DFT results

formula  space group  system  theory  result
tetragonal Cs$_2$CaF$_4$  I4/mmm, tetragonal  -  r2SCAN+rVV10  formation energy from the elements -3.55 eV/atom
monoclinic TiVSe$_4$  P2/m, monoclinic  -  r2SCAN+rVV10  total magnetic moment per atom 0.20 Bohr magnetons per atom
orthorhombic Nd$_2$InTe  Cmcm, orthorhombic  -  r2SCAN meta-GGA  formation energy from the elements -1.20 eV/atom
monoclinic Sn$_5$Se$_4$  P2$_1$/c, monoclinic  compare: mixture  LDA against the same mixture relaxed again  E(compound) − E(competing-phase mixture) in DFT-LDA 94 meV atom⁻¹
monoclinic RbCuTe$_3$(001) slab  P2$_1$/c, monoclinic  -  r2SCAN+rVV10  VBM depth below vacuum 2.67 eV
orthorhombic RaSr$_{23}$Zr$_4$O$_{32}$  Cmmm, orthorhombic  -  r2SCAN meta-GGA  shear elastic modulus 57 GPa; E 141 GPa
orthorhombic lanthanum vanadite  -  -  r2SCAN+U+rVV10  mass density 6.57 g/cm^3; signed distance to the hull of all other phases (positive above) -67 meV atom⁻¹
cubic GeSi$_7$(311) slab  P$\bar{4}$3m, cubic  -  r2SCAN+rVV10  electron affinity (semilocal DFT) 4.39 eV; ionization potential (semilocal DFT) 4.95 eV